[GGA-PBE] VWCAs [R3m]: calculated density = 10.34 g/cc, ⟨dNN⟩ = 2.230 angstrom, a = 3.127 angstrom, unit-cell parameter c = 18.30 angstrom, mean distance d_avg of the 6 nearest atoms from the As site = 2.686 angstrom